Simulation summary

crystal	space group	case	theory	remark	result
ordered In0.5Ga0.5As	-	recoiling Ga atom, single 17.2 eV PKA trajectory in CuAu-ordered zinc blende, 144-atom cell, T = 0 K, struck atom bonded to 4 As, kicked about 3° off [100] and 51° from the nearest bond, line passing 1.9 Å from the As atom 4.5 Å ahead	HSE06 on r²SCAN geometries	not checked against measurements	stored energy of the relaxed damage 4.96 eV
GaSb	F-43m	recoiling Sb atom, bonded to 4 Ga, 144-atom cell at 0 K, kicked along [0.32 -0.48 1], 26° from pointing at a bonded neighbour, on a line that passes 1.2 Å from the Ga atom 2.4 Å ahead, one trajectory after a recoil of 11.9 eV	RPBE on r²SCAN geometries	not checked against measurements	stored energy of the relaxed damage 3.14 eV
boron nitride	-	recoiling N atom, h-BN structure, bonded to 3 B, 192-atom cell, 0 K, r2SCAN+rVV10 lattice parameters, PKA direction [1 -0.55 -0.45 -0.43] in four-index notation, 45° off-bond, 0.6 Å impact parameter on the N atom 5.0 Å ahead, individual trajectory, recoil energy 24.8 eV	HSE06 on r²SCAN geometries	not checked against measurements	stored energy of the relaxed damage 9.43 eV
WSe2	-	recoiling W atom, 2H polytype, bonded to 6 Se, 150-atom cell at 0 K, at r2SCAN+rVV10's lattice, kicked along [0.69 0.31 -1 -0.51], 31° from pointing at a bonded neighbour, on a line that passes 1.3 Å from the Se atom 2.2 Å ahead	r²SCAN molecular dynamics	not checked against measurements	stored energy of the relaxed damage for a recoil energy of 27.1 eV 9.30 eV; stored energy of the relaxed damage for a recoil energy of 29.7 eV 9.31 eV
IGZO	-	recoiling O atom, layered Ga/Zn-ordered structure (b < a < c), PKA bonded to 2 Ga and 2 Zn, 182-atom supercell at 0 K, recoil along [0.39 -1 -0.17], 62° from aiming at a bonded neighbour, passing 0.5 Å from the O atom 4.2 Å ahead, one trajectory after a 14.3 eV recoil	HSE06 on r²SCAN geometries	not checked against measurements	stored energy of the relaxed damage 6.32 eV
antimony telluride	-	recoiling Te atom, tetradymite structure, PKA bonded to 6 Sb, 140-atom supercell at 0 K, r2SCAN+rVV10 lattice constants, recoil direction [0.61 -1 0.39 -0.08], 37° off the nearest bond direction, impact parameter 1.6 Å to the Te atom 4.0 Å ahead, single trajectory at a PKA energy of 20.6 eV	PBEsol on r²SCAN geometries	not checked against measurements	stored energy of the relaxed damage 1.71 eV